r2SCAN+rVV10 predicts that the band of the O-H stretch of OH bonded to Si (one mode per cell) at the reacting site after the step Ta-O-H* + HfCl4 → Ta-O-HfCl3* + HCl (earlier: TaCl5 binds at O-H and loses Cl as HCl, then H2O replaces the grafted group's Cl with OH, releasing HCl (four times)) on α-cristobalite SiO2(101) with a single-silanol density of 4.9 nm⁻² (simulation cell of 1.6 nm²) (remark: the product may have lower forms) has a mean length of the stretching bonds of 0.963 Å and a Cartesian force constant between the bond's two atoms (along the bond) of 49.8 eV/Å².